Calculated properties

At the r2SCAN level, CaLuScZrS$_{6}$ in C2, no. 5 shows a density of 3.73 g/cm^3, a ΔE vs. competing phases of -6 meV per atom and a cohesive energy per atom of 5.56 eV per atom.
At the r2SCAN level, Ir4Si in Cmmm shows a density of 18.13 g/cm^3, a cohesive energy per atom of 6.74 eV per atom and an electronic density of states at the Fermi level N(E$_{F}$) of 0.888 per eV per atom.